| Formula | Case | Functional | Remark | TS energy relative to separated reactants [eV] | Barrier height measured from the adsorbed state [eV] | Final-state energy with products adsorbed, relative to reactants at infinite separation [eV] | Overall energy change of reaction from isolated reactants to isolated products [eV] |
|---|---|---|---|---|---|---|---|
| amorphous Si3N4 with 4.3 NH2 and 4.3 NH per nm² | reaction [C4H11N]* + MoCl5 → [C4H11N]·MoCl5 at a full inhibitor layer of butylamine (bound by BuNH2 → C4H11N*; 1.7 per nm²), less one molecule per cell,, 1.16 nm² cell | optB88-vdW//r2SCAN+rVV10 | not checked against measurements; its edge-sharing tetrahedra may be unusually reactive; one patch of a glass that a learned potential made; the slab has a lower form | 0.08 | 2.06 | -0.46 | 0.90 |